{"compound": "Si-doped wurtzite Al0.67Sc0.33N with Si on 18.8% of cation sites and charge-compensating vacancies on 6.25% of cation sites", "system": "σ = 0, single SQS configuration, Al20Sc16Si9N48", "method": "HSE06 hybrid DFT", "remark": "the same calculation in r2SCAN+rVV10 missed its lab check", "optical dielectric constant normal to the c-axis": 4.79, "ε_∞,∥": 4.94}
{"compound": "the gas-phase dissociative ionization e⁻ + AuCl(PH3) → AuCl + PH3⁺ + 2 e⁻", "method": "PBE0-D3(BJ)//ωB97X-D3(BJ)", "remark": "not checked against measurements", "thermochemical threshold at 0 K [eV]": 12.16}